DFT results

AgC2N2H4S (P-1), neutral H vacancy (site 1 of 4), 60-atom cell / MGGAC / net spin magnetisation per cell 1.012 Bohr magnetons / maximum spin magnetic moment on a single atom 0.521 Bohr magnetons
MoS3TeV (P-6m2) / r2SCAN+D3(BJ) / DOS near EF (about ±0.4 eV) 0.325 states/eV per atom / spin polarization around the Fermi energy -26.34 % / maximum spin magnetic moment on a single atom 0.969 Bohr magnetons
Cl2KTl (R-3m), neutral interstitial H, 28-atom supercell / LDA / net spin magnetisation per cell 1 Bohr magnetons / maximum spin magnetic moment on a single atom 0.525 Bohr magnetons
Al8IrPt2Rh5 (Fmmm) / MS-PBEl (remark: doubtful: it includes the strain energy of another functional's geometry) / ΔH_mix relative to Rh3PtAl4 (Pmmm) and Ir3PtAl4 (Pmmm) -3.242 meV atom⁻¹
KNaGe2As2, (11-20) film, about 8 Å thick, with In for the outermost Na / r2SCAN / computed Eg 0.73 eV
BiSe2Ti(11-20) (P-6m2), 7.0 Å thick / PBEsol / E_vac − EF 4.25 eV
Ga3AlP3Sb (Pmm2), neutral P interstitial, 32-atom cell, from the pure elements / HSE06 (remark: doubtful: it includes the strain energy of another functional's geometry) / formation enthalpy 3.44 eV
Al2O6PbTi (C2/c), neutral interstitial H, 40-atom cell, μi = μi(pure element) / HSE06 / formation enthalpy 1.35 eV
Cr21Nb2V (C2/m) / PBEsol / E_f 0.03 eV/atom
alpha-B (R-3m), (10-11) surface, 8.0 Å film / WC (remark: doubtful: it includes the strain energy of another functional's geometry) / surface energy 2.51 J/m2
Au2Pt (I4/mmm), neutral Pt on the Au site, 27-atom supercell / r2SCAN-L / DOS near EF (about ±0.4 eV) 0.505 states/eV per atom
CoAsS (Pca21), (010) surface, 16.5 Å film / r2SCAN+rVV10 / ionization energy 5.12 eV